A surface Al atom (bonded to 3 N, and to F of the adsorbate; 2.0 Å below the adsorbate-free surface's top heavy atom) beside reacted F2 (split into HF (with H from the slab, with no bond to the surface) and F (on Al)) on AlN(0001), with NH2 on three in four of the top Al atoms and NH3 on the rest (coverage 1.00 per nm²) was studied in r2SCAN ΔSCF on r2SCAN+rVV10 geometries (remark: its lab check passed, but had no case like this; the slab has an unscreened polarization field; the slab's own field lowers the top's lines by roughly 0.55 eV against the substrate's; its calibration, in a metal, may not carry over; other products may be lower), where its Al 2p3/2 XPS peak position on a binding-energy scale zeroed at the adsorbate-free surface's vacuum level and calibrated with one measured line equals 77.57 eV.
A surface Al atom (bonded to F and 3 O; 1.6 Å below the adsorbate-free surface's top heavy atom) beside intact adsorbed AlMe3 on amorphous Al2O3 with 7.2 F per nm² (coverage 0.90 per nm²) was studied in PBEsol ΔSCF on r2SCAN+rVV10 geometries (remark: its lab check passed, but had no case like this; one small patch, and a learned potential made the glass; the surface is metastable, as it has a lower form; partly dissociated, with a bond stretched by over 18%; its calibration, in a metal, may not carry over; at best metastable, as a reacted form is lower; a bond of the surface opens), where its Al 2p3/2 XPS peak position on a binding-energy scale zeroed at the adsorbate-free surface's vacuum level and calibrated with one measured line equals 80.86 eV.